r²SCAN ΔSCF predicts that a Ga atom (with a share of the trapped electrons; neighbours O at 1.91, 1.92 and 1.95 Å; nearest metal Zn at 2.41 Å; 1.73 Å from the defect) at an O vacancy holding one H (charge -1; as H on metal; the missing O was bonded to 2 Ga and 1 Zn; nearest metals Zn at 1.6 Å, Ga at 1.7 Å, Ga at 1.9 Å, Ga at 3.2 Å and Ga at 3.2 Å) in amorphous mixed oxide of indium, gallium and zinc in the atomic proportions 1:4:1 (remark: not checked against measurements; a learned potential made the glass; metals trap two of the electrons, and in HSE06 such forms are almost never as stable as charge +1; without the cell's charged background, about 0.2 eV higher per unit of positive charge) has a Ga 2p XPS binding energy shift vs. the mean over Ga atoms in the defect-free film of -0.44 eV.

r²SCAN ΔSCF predicts that chromium on the gallium site in monoclinic gallium sesquioxide (charge +3, on the Ga site with 4 O at 1.84 to 1.87 Å, atom: Ga with 6 O at 1.88 to 2.37 Å, 3.6 Å from the defect) (remark: such values missed their lab check, which had only other elements) has a Ga 2p binding energy shift with respect to the corresponding site in the pristine bulk of 1.09 eV, a ΔE_B(Ga 2p) relative to the perfect-crystal Ga site average of 1.04 eV, an initial-state Ga 2p binding-energy shift with respect to the corresponding site in the pristine crystal of 1.13 eV and a final-state relaxation contribution to the Ga 2p BE shift from the perfect-lattice value at the same site of -0.04 eV.

r²SCAN ΔSCF predicts that a Ga atom (with a share of the trapped electrons; neighbours O at 1.84, 1.92 and 1.98 Å; nearest metal In at 2.86 Å; 1.84 Å from the defect) at an O vacancy holding one H (charge -1; as H on metal; the missing O was bonded to 2 In, 1 Ga and 1 Zn; nearest metals Ga at 1.8 Å, In at 2.1 Å, In at 2.2 Å, Zn at 2.2 Å and In at 3.5 Å) in amorphous mixed oxide of indium, gallium and zinc in the atomic proportions 5:1:3 (remark: not checked against measurements; a learned potential made the glass; it may ionize in a larger cell; metals trap two of the electrons, and in HSE06 such forms are almost never as stable as charge +1; without the cell's charged background, about 0.2 eV higher per unit of positive charge) has a Ga 2p XPS binding energy shift vs. the mean over Ga atoms in the defect-free film of -0.49 eV.

PBEsol ΔSCF on HSE06 geometries gives a Ga atom (bonded to 4 O at 1.86 to 1.89 Å; 2.9 Å from the defect's centre; 1.2 Å into the amorphous In3GaZn2O8 from the interface) at an O vacancy (charge +2; 1.1 Å into the amorphous In3GaZn2O8 from the interface) in a stack of amorphous In3GaZn2O8 with an amorphous Al2O3 overlayer (remark: atoms' shifts narrowly missed their lab check; one small model of the interface; includes a wider rearrangement of the stack) a defect-induced shift in the Ga 2p binding energy of the same atom of 0.56 eV, an initial-state component of the Ga 2p CLS vs. the same atom in the defect-free cell of 0.56 eV and a final-state relaxation contribution to the Ga 2p BE shift vs. the same atom with no defect of 0.00 eV.

r²SCAN ΔSCF on HSE06 geometries gives a Ga atom (bonded to 3 O at 1.77 to 1.95 Å and 1 N at 1.95 Å; 2.4 Å from the defect's centre; 1.2 Å into the amorphous SiO2 from the interface at the N face (000-1) of GaN) at interstitial H (charge +1; 3.4 Å into the amorphous SiO2 from the interface at the N face (000-1) of GaN) in a stack of SiO2 on polar-face GaN (remark: atoms' shifts narrowly missed their lab check; one small model of the interface) a defect-induced shift in the Ga 2p binding energy of the same atom of 1.37 eV.

r²SCAN ΔSCF predicts that a Ga atom (with a share of the trapped electrons; neighbours O at 1.88, 1.90 and 1.95 Å; nearest metal In at 2.61 Å; 2.33 Å from the defect) at interstitial H (charge -1; as a hydroxyl; nearest metals Ga at 2.3 Å, In at 2.4 Å, Ga at 2.6 Å, In at 2.6 Å and In at 3.4 Å) in amorphous In-Ga mixed oxide with a molar In-to-Ga ratio of 3:1 (remark: not checked against measurements; a learned potential made the glass; it may ionize in a larger cell; metals trap two of the electrons, and in HSE06 such forms are almost never as stable as charge +1; without the cell's charged background, about 0.2 eV higher per unit of positive charge) has a Ga 2p XPS binding energy shift vs. the mean over Ga atoms in the defect-free film of -0.55 eV.

PBEsol ΔSCF on r²SCAN geometries predicts that Li on Ga's site next to O on N's site in wurtzite GaN (P63mc) (charge -1, atom: Ga with 3 N at 1.92 to 1.93 Å and 1 O at 1.95 Å, 2.0 Å from the defect) (remark: such values missed their lab check, which had only other elements) has a ΔE_B(Ga 2p) relative to the perfect crystal of 0.05 eV.

PBEsol ΔSCF on r²SCAN geometries gives a vacancy–cadmium defect pair (V_Ga–Cd_Ga) in gallium monophosphide (charge -2, atom: Ga with 4 P at 2.36 to 2.63 Å, 3.5 Å from the defect) (remark: such values missed their lab check, which had only other elements; one k-point can split like atoms by about 0.3 eV) a ΔE_B(Ga 2p) relative to the perfect crystal of -0.25 eV.

HSE06 ΔSCF on r²SCAN geometries gives a Ga atom (with a share of the trapped electrons; neighbours O at 1.87, 1.87 and 2.04 Å; nearest metal Zn at 2.40 Å; 1.45 Å from the defect) at an O vacancy with one H 2.7 Å away (charge -1; as H on metal; the missing O was bonded to 1 Ga and 2 Zn; the metals nearest to the vacant site are Ga at 1.4 Å, Zn at 1.8 Å, Ga at 2.9 Å, Zn at 3.4 Å and Ga at 3.7 Å) in amorphous InGaZnO4 of low density (5.53 g/cm³) (remark: not checked against measurements; a learned potential made the glass; metals trap two of the electrons, and in HSE06 such forms are almost never as stable as charge +1; without the cell's charged background, about 0.2 eV higher per unit of positive charge) a Ga 2p XPS binding energy shift vs. the mean over Ga atoms in the defect-free film of -0.86 eV.

r²SCAN ΔSCF predicts that a Ga atom (neighbours O at 1.85, 1.93, 2.02 and 2.14 Å; H at 1.60 Å; nearest metal Zn at 2.77 Å; 1.6 Å from the defect) at an O vacancy with one H 3.7 Å away (charge -1; as H on metal; the missing O was bonded to 1 Ga and 3 Zn; the metals nearest to the vacant site are Ga at 1.3 Å, Ga at 1.7 Å, Zn at 2.3 Å, Zn at 3.3 Å and Zn at 3.4 Å) in amorphous In-Ga-Zn oxide (In:Ga:Zn = 1:3:6) (remark: not checked against measurements; a learned potential made the glass; metals trap two of the electrons, and in HSE06 such forms are almost never as stable as charge +1; without the cell's charged background, about 0.2 eV higher per unit of positive charge) has a Ga 2p XPS binding energy shift vs. the mean over Ga atoms in the defect-free film of 0.09 eV.

PBEsol ΔSCF on HSE06 geometries gives a Ga atom (bonded to 4 O at 1.81 to 1.91 Å; 3.8 Å from the defect's centre; 2.8 Å into the amorphous InGaZnO4 from the interface) at interstitial O (charge +2; 6.2 Å into the amorphous InGaZnO4 from the interface) in a stack of amorphous InGaZnO4 with an amorphous SiO2 overlayer (remark: atoms' shifts narrowly missed their lab check; one small model of the interface; includes a wider rearrangement of the stack; an unsure alignment; atoms move off their sites) a core-level shift (CLS) of Ga 2p from its mean binding energy inside the pristine (defect-free) amorphous InGaZnO4 of 0.23 eV, an initial-state contribution to the Ga 2p core-level shift relative to the mean line position inside defect-free amorphous InGaZnO4 of 0.24 eV and a final-state shift ΔE_FS(Ga 2p) vs. the mean line inside a-InGaZnO4 without the defect of -0.01 eV.

HSE06 ΔSCF on r²SCAN geometries gives a Ga atom (with a share of the trapped electrons; neighbours O at 1.88, 1.91, 2.03 and 2.16 Å; nearest metal Ga at 2.44 Å; 1.58 Å from the defect) at an O vacancy (charge 0; the missing O was bonded to 1 In and 2 Ga; nearest metals Ga at 1.6 Å, Ga at 1.8 Å, In at 2.5 Å, Ga at 3.0 Å and Zn at 3.2 Å) in amorphous mixed oxide of indium, gallium and zinc in the atomic proportions 1:3:2 (remark: not checked against measurements; a learned potential made the glass) a Ga 2p XPS binding energy shift vs. the mean over Ga atoms in the defect-free film of -0.31 eV.